First-principles data

Calculations on a La-on-Hf substitution neighboring an Y-on-Zr substitution in HfZrO₄ in Pc, No. 7 (polar orthorhombic phase, Hf and Zr in alternate (001) planes, charge -1, spin 1/2, about C1 symmetry, nucleus: O with 2 Hf at 2.05 to 2.12 Å and 1 Zr at 2.17 Å, 2.71 Å from the atom with the most spin) with HSE06 (remark: this charge is never the stable one; the defect's images may have set the spin's place) yield an atomic p spin population ρ_p (PAW sphere) of 0.029 electrons. Calculations on a Ge-on-La substitution neighboring a vacancy on the La sublattice in hexagonal La₂O₃ in P-3m1, No. 164 (charge -1, spin 1/2, about C1 symmetry, nucleus: O with 1 Ge at 1.76 Å and 3 La at 2.56 to 2.95 Å, 2.66 Å from the atom with the most spin) with HSE06 (remark: this charge is never the stable one) yield an atomic p spin population ρ_p (PAW sphere) of 0.072 electrons.